Calculated properties

With LAK ΔSCF on r2SCAN geometries, we obtain for a Ga atom (with a share of the trapped electrons; neighbours O at 1.88, 1.90 and 1.91 Å; nearest metal In at 2.66 Å; 3.06 Å from the defect) at interstitial H (charge -1; as a hydroxyl; nearest metals Ga at 2.4 Å, Zn at 2.5 Å, Zn at 2.9 Å, Zn at 2.9 Å and Ga at 3.1 Å) in a-InGaZnO₄ cooled at a rate of 3 × 10¹² K/s (remark: not checked against measurements; a learned potential made the glass; metals trap two of the electrons, and in HSE06 such forms are almost never as stable as charge +1; without the cell's charged background, about 0.2 eV higher per unit of positive charge) a core-level Ga 2p binding-energy shift (relative to its element's mean in the defect-free film) of -0.52 eV.